Within r²SCAN molecular dynamics, one impact of a neutral 50 eV Ar atom on Si0.5Ge0.5(100)-(2×1), with one Cl on each dimer atom (incident at 75° from the normal, on a line that passes 1.85 Å from Cl 1.9 Å above the top and 1.08 Å from Cl 2.0 Å above the top, slab at 0 K) (remark: not checked against measurements; the error in the total energy is over a tenth of the energy lost; one trajectory, not a mean) is found to have a reflected Ar kinetic energy of 43.10 eV and a scattered Ar energy normalized to its incident energy of 86.2 %.
Al-P bond breaking by HCl(aq) in AlP modeled as an Al(OH)2(H2O)-PH2 cluster (route starting with metal binding of the new group, in 1 M pre-associated etchant with 3 extra explicit solvent waters) was studied in PBE0-D3(BJ)/SMD//B3LYP-D4 (remark: this method missed its lab check; the change with temperature is unreliable; the metal has fewer neighbors than in many solids, so may react far more easily than its film; the metal may hold too few waters; ωB97M-V's barriers on metals are below measured ones), where its log10 of the pseudo-first-order Eyring rate constant per bond in s⁻¹ at 80 °C and 1 mol/L preassociated etchant equals 7.2.
Within PBEsol ΔSCF on HSE06 geometries, an added N atom (bonded to 1 Si at 1.70 Å, 2 Zn at 1.95 to 2.18 Å and 1 In at 2.15 Å; 0.2 Å into the amorphous InGaZnO4 from the interface) at an O vacancy with 2 N in place of 2 O beside it (charge +2; 1.1 Å into the amorphous InGaZnO4 from the interface) in a stack of amorphous SiO2/amorphous InGaZnO4 heterostructure (remark: atoms' shifts narrowly missed their lab check; one small model of the interface; includes a wider rearrangement of the stack; an unsure alignment) is found to have a N 1s BE vs. amorphous InGaZnO4 VBM (calibrated to one measured line) of 395.13 eV.
solid Ga2(C5H4N)2(Me)4 (C5H4N has SMILES [c-]1ccccn1) (disordered molecular crystal modeled as ordered, space group C2/c, 4 formula units in the primitive cell) was studied in rev-vdW-DF2, where its average Ga-C bond distance equals 2.003 Å, its average Ga-N bond distance equals 2.053 Å, its intermolecular d_min(C···C) equals 3.24 Å, its intermolecular d_min(C···H) equals 2.74 Å, its intermolecular d_min(H···H) equals 2.21 Å and its intermolecular d_min(Ga···C) equals 4.16 Å.
the reaction MoBr4* → MoBr3* + Br* on Si-terminated hexagonal MoSi2(10-11) was studied in r²SCAN+rVV10//rev-vdW-DF2 (remark: this method puts whole depositions too far uphill; the surface itself rearranges), where its reaction energy with each species adsorbed separately equals -0.59 eV.
the reaction cod* → cyclo[CCH2CH2CHCHCH2CH2CH]* + H* on Al/Cu-terminated θ-CuAl2(101) (cod: 1,5-cyclooctadiene) was studied in rev-vdW-DF2 (remark: not checked against measurements), where its reaction energy with each species adsorbed separately equals -0.10 eV.
a free-standing (100) film of 7 cation layers cut from rock salt (Fm-3m) MgO (3×3 cell, bare, doped with 1 Ca for Mg per 79 Å² cell, dopants in the middle layers) was studied in r²SCAN+rVV10 (remark: not checked against measurements), where its mean doping-induced bond-vector change in cation layer 1 from the surface, averaged over both faces equals 0.00 Å, its mean doping-induced bond-vector change in cation layer 2 from the surface, averaged over both faces equals 0.01 Å, its mean doping-induced bond-vector change in cation layer 3 from the surface, averaged over both faces equals 0.03 Å and its mean doping-induced bond-vector change in cation layer 4 from the surface, averaged over both faces equals 0.05 Å.
Within r²SCAN, Si-site Ni at the (113) twin boundary in the C54 phase of TiSi2 (substituting on the most compressed Si site, one solute atom per 0.72 nm², with a the shortest axis and c the longest) (remark: not checked against measurements) is found to have an impurity segregation energy with respect to a substitutional lattice site in bulk TiSi2 (negative if bound) of -1.15 eV.
Be diffusion via vacancies in Al3Ti (I4/mmm) (at an Al lattice site with a paired Al vacancy, rich limits bounded by the pure elements or by spontaneously forming vacancies, no competing compounds included) was studied in RPBE on r²SCAN geometries (remark: the same calculation in r2SCAN missed its lab check; diffusion in real samples may be far faster), where its activation energy of diffusion with equilibrium vacancies, Ti-rich equals 2.78 eV and its activation energy of diffusion with equilibrium vacancies, Al-rich equals 3.29 eV.
one V atom on free-standing monolayer 1H-WS2 with two neighbouring empty S columns was studied in r²SCAN+rVV10 (remark: not checked against measurements; leaving the opening costs more), where its through-plane migration barrier across the sheet from the landing site equals 1.94 eV.
An In atom (bonded to 4 O and 1 H; to 4 O without the defect; 2.24 Å from the defect) at an O vacancy holding one H (charge -1; as H on metal; the missing O was bonded to 3 In; nearest metals In at 1.8 Å, In at 2.2 Å, In at 2.2 Å, In at 2.9 Å and In at 3.6 Å) in amorphous In-Ga-Zn oxide (In:Ga:Zn = 10:1:1) was studied in HSE06 on r²SCAN geometries (remark: such values missed their lab check, which had only other elements; a learned potential made the glass; it may ionize in a larger cell; metals trap two of the electrons, and in HSE06 such forms are almost never as stable as charge +1), where its ¹¹⁵In nuclear quadrupole coupling constant (C_Q) equals 244 MHz.
Within r²SCAN+rVV10, Sc substituting for Al paired with an N vacancy at the 180° domain wall on (21-30) in wurtzite AlN (IDB* structure, kink-kink separation 2.5 cells, kink-mediated wall motion using the existing kinks, charge q = +1, defect at (0.333, 0.667, 0) + (-0.333, 0.333, 0) in nonpolar-parent fractional coordinates, areal density 1/(123 Å²) on the wall) is found to have a smallest Sc bond length, most stable domain-wall configuration of 2.01 Å, a QTAIM (Bader) net charge of Sc at its lowest-energy position at the domain wall of 1.81 e, a shortest bond length of Sc in the energetically favoured domain of 2.01 Å and a Bader charge of Sc in its preferred domain of 1.80 e.